Simulation summary

formula  space group  case  measured  method  result
cubic LaOH  No. 216  (110) surface plane, slab thickness = 11.9 Å  -  PBEsol  electron affinity 1.19 eV
perovskite CaTiO3  No. 62  -  band gap 3.56 eV (perovskite)  LDA  calculated band gap 2.37 eV
rhombohedral CsNbCl6  No. 166  Ti-for-Nb substitution, site fraction 1/4  -  LDA  net spin moment of the cell 0.998 μB; largest spin moment on one atom 0.103 μB
monoclinic Nb8V2Mo  No. 12  (110) surface plane, slab thickness = 8.7 Å  -  PBEsol  surface energy 2.68 J/m2